DFT results

dissociation of TaCl4Br into TaCl4 and Br in the gas phase; PBE0-D3(BJ)//ωB97X-D3(BJ) (remark: not checked against measurements); bond strength (BDE, 0 K) 2.97 eV
CH3C(CH2)N on the mixed nickel/silicon-terminated NiSi (111) surface; rev-vdW-DF2; sum of net atomic Bader charges over the adsorbate -1.35 e; ΔΦ_ads at an area of 1.16 nm² per adsorbate -0.62 eV; highest-frequency harmonic mode of the adsorbate 3033 cm-1
the gas-phase ion-pair formation e⁻ + HfEt(NMe2)3 → HfEt(NMe2)2⁺ (rearranged) + NMe2⁻ + e⁻; ωB97M-V//ωB97X-D3(BJ) (remark: not checked against measurements); minimum energy thermochemically required for the reaction at 0 K 9.07 eV
non-crystalline Si3N4 with 4.3 surface NH2 and 4.3 surface NH per square nanometer, reaction MoF6 → MoF5* + F* (opening one of the surface's Si-N bonds), 1.16 nm² cell; rev-vdW-DF2//r2SCAN+rVV10 (remark: r2SCAN+rVV10 missed its lab check on barriers; its edge-sharing tetrahedra may be unusually reactive; one patch of a glass that a learned potential made; the slab has a lower form); activation energy from the adsorbed state 0.50 eV; ΔETS (vs. separated reactants) -0.45 eV
the reaction Rh(C2H4)2(Cp)* → Rh(cyclo[CCHCHCHCH])(C2H4)2* + H* on Si-terminated MnP-type RhSi(011) (axes b < a < c); harmonic transition-state theory on optB88-vdW//rev-vdW-DF2 (remark: the same calculation in rev-vdW-DF2 missed its lab check on barriers); log10 of the forward rate constant in s⁻¹ at 200 °C 6.9; log10 of the forward rate constant in s⁻¹ at 300 °C 7.9; log10 of the forward rate constant in s⁻¹ at 400 °C 8.7; log10 of the reverse reaction rate per site in s⁻¹ at unit coverages and 300 °C -1.1; log₁₀ of the surface reaction probability per collision from the gas phase at 300 °C -1.3
clean Si0.5Ge0.5(100)-p(2×2) with buckled dimers, BCl3 adsorbed, 1.22 nm² cell, gas at 10 Pa; transition-state theory on r2SCAN+rVV10 (remark: not checked against measurements; one random arrangement of the alloy); lg θeq for molecular adsorption at 250 °C, with no reactions considered -8.0
hydroxylated β-Ga2O3(010), with 5.8 terminal OH and 5.8 bridging OH per nm², reaction OH* + aniline → NHPh* + H2O (surface group's replacement), 1.37 nm² cell; rev-vdW-DF2//r2SCAN+rVV10 (remark: not checked against measurements); adsorption energy before reaction (negative if bound) -1.17 eV; reaction energy after desorption of the gaseous product, relative to the separated reactants 0.20 eV; reaction energy for the lowest-energy site found, between separated reactants and separated products 0.17 eV; product-complex energy relative to the separated reactants (products adsorbed, not yet desorbed) -0.21 eV; energy cost of desorbing the gaseous product from the surface 0.41 eV
decomposition of surface-bound SiCl2SiCl3 to surface-bound SiCl3 and SiCl2 on silicon-terminated TaSi2(10-12); rev-vdW-DF2; transition-state Si–Si bond length for the bond being broken 2.54 angstrom; rigid-slab imaginary frequency at the first-order saddle point, given as a positive number 56 cm-1; net adsorbate charge at the transition state from Bader analysis -0.70 e; ZPE correction to the forward barrier -0.03 eV
Ge-doped Pca21 ZrO2, 6.25% of cation sites, with (010)-layered dopants occupying adjacent cation planes in sequence, stress-free, Zr30Ge2O64 cell, single domain, axis 1 the long one and 3 along the polarization as counted from fluorite; PBEsol (remark: not checked against measurements); piezoelectric modulus e33 -1.94 C/m²; piezoelectric modulus e31 -1.77 C/m²; piezoelectric modulus e32 -2.03 C/m²; piezoelectric modulus e15 -0.36 C/m²; piezoelectric modulus e24 0.89 C/m²
otherwise hydrogen-terminated 4H-SiC(000-1) surface, reaction SiH2Cl* + H* → SiH2* + HCl(g) (elimination from an adsorbed fragment; the group's Cl leaves with the other site's H, and its Si atom bonds to that site) at two neighbouring top atoms (C-SiH2Cl and C-H), 0.98 nm² cell; rev-vdW-DF2//r2SCAN+rVV10 (remark: not checked against measurements); reaction barrier 2.71 eV; reverse activation energy relative to the adsorbed products 0.28 eV
amorphous gallium zinc oxide with an atomic Ga:Zn ratio of 2:1, Ga atom (bonded to 4 O; 3.14 Å from the defect) at an O vacancy (charge +2; the missing O was bonded to 3 Ga; nearest metals Ga at 2.0 Å, Ga at 2.2 Å, Ga at 2.4 Å, Zn at 3.1 Å and Ga at 3.1 Å); LAK on r2SCAN geometries (remark: such values missed their lab check; a learned potential made the glass); quadrupole interaction constant C_Q of the ⁷¹Ga nucleus 17.3 MHz
pristine Mo(110), reaction Mo(NMe2)4 → C8H23MoN4* + H* (by C-H scission; Mo(NMe2)4 = tetrakis(dimethylamido)molybdenum) at a full inhibitor layer of aniline (bound by aniline → C6H6N* + ½ H2; 2.6 per nm²), 1.54 nm² cell, gas at 10 Pa; transition-state theory on optB88-vdW//r2SCAN+rVV10 (remark: not checked against measurements; an unconfirmed saddle; the inhibitors move aside, over an unknown barrier; with estimated vibrations); base-10 logarithm of the unimolecular rate constant from the adsorbed state in s⁻¹ at 250 °C -5.5
hydroxylated wurtzite ZnO(0001) surface with 5.6 OH per nm² in bridge sites, C atom (in C2H6Al; bonded to 3 H and Al; C-Al 2.00 Å) of reacted AlMe2Cl (split into C2H6Al (on O) and Cl (on Zn)), coverage 0.92 per nm²; PBEsol ΔSCF on r2SCAN+rVV10 geometries (remark: not checked against measurements; the slab has an unscreened polarization field; other products may be lower); ΔEB(C 1s) relative to gaseous Me2AlCl (reference C bound to 3 H and Al) -3.33 eV
the gas-phase dissociative electron attachment e⁻ + AlH2(NHMe) → AlH(NHMe) + H⁻; ωB97M-V//ωB97X-D3(BJ) (remark: not checked against measurements); minimum energy thermochemically required for the reaction at 0 K 2.96 eV
amorphous Al2O3 with 7.2 OH/nm², methoxo(methyl)bis(methylcyclopentadienyl)hafnium adsorbed, 2.22 nm² cell; transition-state theory on HSE06-D3(BJ)//r2SCAN+rVV10 (remark: not checked against measurements; includes a rearrangement of the surface; one patch of a glass that a learned potential made; the slab has a lower form); activation energy for molecular desorption from the Arrhenius equation at 250 °C 1.36 eV; common logarithm of k_des in s⁻¹ for the molecularly adsorbed species leaving intact at 150 °C 6.4; common logarithm of k_des in s⁻¹ for the molecularly adsorbed species leaving intact at 250 °C 9.6; common logarithm of k_des in s⁻¹ for the molecularly adsorbed species leaving intact at 350 °C 11.6; common logarithm of k_des in s⁻¹ for the molecularly adsorbed species leaving intact at 450 °C 13.1
Pca2_1 HfO2 (001) slab in vacuum (6 cation layers), polar axis c, at -1.5% biaxial strain, with 1 × (OH⁻ added on the positive face and H⁺ added on the negative face) per 25 Å² cell; r2SCAN+rVV10 (remark: not checked against measurements; sensitive to the arrangement of H); vacuum level (VL) offset of the +P face with respect to the −P face -0.36 eV